First-principles data

C on Si's site next to Hf on Si's site in α-quartz SiO2 (P3221) (charge +1, C1 symmetry, local vibrational mode: the highest of 2, mainly a stretch of O-C) was studied in r2SCAN meta-GGA, where its share of the mode's kinetic energy (on the defect's C) equals 0.68, its share of the mode's kinetic energy (on an O 1.25 Å from the defect's C) equals 0.25, its share of the mode's kinetic energy (on an O 1.28 Å from the defect's C) equals 0.04 and its angle of the motion from the c axis (for the defect's C) equals 52 degrees.